First-principles data

With r²SCAN+rVV10//rev-vdW-DF2, we obtain for the reaction WBr5(g) + 5/3 NH3(g) → W(s) + 5/6 N2(g) + 5 HBr(g) (remark: this method missed its lab check, putting depositions too far uphill) an electronic energy of reaction of 2.65 eV, a free energy change of the reaction at 200 °C, 1 bar of each gas of 0.12 eV, a free energy change of the reaction at 300 °C, 1 bar of each gas of -0.29 eV and a free energy change of the reaction at 400 °C, 1 bar of each gas of -0.70 eV.